Calculated properties

With r²SCAN on HSE06 geometries, we obtain for O on N's site next to O on N's site in wurtzite AlN [P63mc] (charge +1, spin 1/2, about Cs symmetry, nucleus: Al with 3 N at 1.85 to 1.88 Å and 1 O at 1.87 Å, 3.21 Å from the atom with the most spin, mean of 2 alike) (remark: this charge is never the stable one) a quadrupole coupling eQVzz/h of ²⁷Al of 10.2 MHz and a net spin on the atom (in its Voronoi cell) of 0.010 electrons.
Calculations on Hf_Al-Hf_Al in theta-aluminum(III) oxide [#12] (charge +1, spin 1/2, on the Al site with 6 O at a mean 1.93 Å and the Al site with 6 O at a mean 1.93 Å, about Cs symmetry, nucleus: Al with 4 O at 1.74 to 1.75 Å, 3.31 Å from the atom with the most spin) with r²SCAN on HSE06 geometries yield a quadrupole coupling eQVzz/h of ²⁷Al of 3.36 MHz and a net spin on the atom (in its Voronoi cell) of 0.004 electrons.